{"compound": "Co5Ni2", "space_group": "C2/m", "method": "EAM (force field)", "lowest q = 0 optical phonon frequency ν_opt (minus sign if imaginary) [cm^-1]": 147.3}
{"compound": "ScHfCu", "space_group": "I4mm", "method": "PET-MAD-S 1.6 (machine-learned potential)", "lowest q = 0 optical phonon frequency ν_opt (minus sign if imaginary) [cm^-1]": 130.0}
{"compound": "Y2RhAl4Ge2", "space_group": "I4/mmm", "method": "PBEsol", "lowest q = 0 optical phonon frequency ν_opt (minus sign if imaginary) [cm^-1]": 86.48}
{"compound": "ordered InP0.4As0.6", "space_group": "I-4m2", "method": "PET-OMat-S+D3(BJ) (machine-learned potential)", "lowest q = 0 optical phonon frequency ν_opt (minus sign if imaginary) [cm^-1]": 42.96}